DFT results

- 4H-SiC, point defect Fe<sub>C</sub>, 4H, Fe_C(k), q = +2, 2 unpaired spins, relaxed off-center, no phonon–carrier scattering, n<sub>def</sub> = 1×10²⁰ cm⁻³, orientational average: r2SCAN + T-matrix and Boltzmann transport (remark: this method missed its lab check on dopants that give free carriers; the defect's scattering is probably a little low; leaves out scattering by the defect's spin or reorientation; may not be converged in the phonon mesh) lattice thermal conductivity at 200 K 268 W/(m K), lattice thermal conductivity at 400 K 116 W/(m K), lattice thermal conductivity at 600 K 80.0 W/(m K)